crystal; space group; method; remark; result
Ta2AuNiCu2In2; P-4m2; DFT-r2SCAN; -; "density 12.73 g/cm³; mean distance to the nearest neighbour 2.705 Å; lattice constant a 4.397 Å; lattice constant c 6.573 Å; mean distance from the Ta site to its 14 nearest neighbours 2.928 Å"
CoMnGe; I4mm; DFT-PBEsol; doubtful; elastic constant C11 205.2 GPa